Calculated properties

Calculations on BaHOI in P6₃mc with SG4 yield a volume per atom of 25.5 Å³/atom. With r2SCAN, we obtain for TiVPd2Si4 in P4/mmm a volume per atom of 13.6 Å³/atom. With PET-MAD-S 1.6 (machine-learned potential), we obtain for BaMgPt₂Al in I4̄m2 a volume per atom of 21.8 Å³/atom. Calculations on cadmium metatantalate (CdTa₂O₆) in Imm2 with MACE-MPA-0 (machine-learned potential) yield a volume per atom of 13.3 Å³/atom.